First-principles data

LaWB4 (P6/mmm)
functional: HSE06
remark: without scattering by electrons; metallic, and in good metals electrons carry most of the heat; the lattice part leaves out scattering by electrons, so may be too high
κ_L along a at 300 K (HSE06, BTE): 45.40 W/m-K
κ_ph,b (300 K, HSE06 BTE): 45.40 W/m-K
c-axis κ_l at T = 300 K obtained by solving the BTE at the HSE06 level: 12.24 W/m-K
directionally averaged lattice thermal conductivity κ_L of the isotopically pure crystal at 300 K from the HSE06 phonon BTE: 38.58 W/m-K
largest principal value of the lattice thermal conductivity tensor at 300 K (HSE06, phonon BTE): 45.40 W/m-K

orthorhombic CrGaF6 (Imma)
functional: HSE06
remark: without scattering by spins
κ_L along a at 300 K (HSE06, BTE): 7.32 W/m-K
κ_ph,b (300 K, HSE06 BTE): 7.27 W/m-K
c-axis κ_l at T = 300 K obtained by solving the BTE at the HSE06 level: 6.99 W/m-K
directionally averaged lattice thermal conductivity κ_L of the isotopically pure crystal at 300 K from the HSE06 phonon BTE: 7.21 W/m-K
largest principal value of the lattice thermal conductivity tensor at 300 K (HSE06, phonon BTE): 7.32 W/m-K

monoclinic PrNa2IO6 (P21/c)
functional: HSE06
κ_L along a at 300 K (HSE06, BTE): 1.17 W/m-K
κ_ph,b (300 K, HSE06 BTE): 1.13 W/m-K
c-axis κ_l at T = 300 K obtained by solving the BTE at the HSE06 level: 1.13 W/m-K
phonon mean free path at 50% cumulative lattice thermal conductivity at 300 K (BTE, HSE06): 4.3 nm
directionally averaged lattice thermal conductivity κ_L of the isotopically pure crystal at 300 K from the HSE06 phonon BTE: 1.18 W/m-K
proportion of heat-carrying phonon scattering due to 4-phonon interactions at 300 K (Peierls-Boltzmann equation, HSE06 hybrid functional): 23.1 %

triclinic Hf2KCs3O6 (P-1)
functional: HSE06
κ_L along a at 300 K (HSE06, BTE): 0.59 W/m-K
κ_ph,b (300 K, HSE06 BTE): 0.59 W/m-K
c-axis κ_l at T = 300 K obtained by solving the BTE at the HSE06 level: 1.49 W/m-K
phonon mean free path at 50% cumulative lattice thermal conductivity at 300 K (BTE, HSE06): 2.1 nm
directionally averaged lattice thermal conductivity κ_L of the isotopically pure crystal at 300 K from the HSE06 phonon BTE: 0.90 W/m-K
proportion of heat-carrying phonon scattering due to 4-phonon interactions at 300 K (Peierls-Boltzmann equation, HSE06 hybrid functional): 17.0 %